Crystal	Space group	Theory	Density of states within about 0.2 eV of the Fermi energy [states/eV per atom]	Mean Fermi speed [10⁵ m/s]	Spin polarization ratio near the Fermi energy [%]	Largest local spin magnetic moment μ_spin [μ_B]
ErNb	P6̄m2, No. 187	GGA-PBEsol	3.857	1.163	-65.70	2.494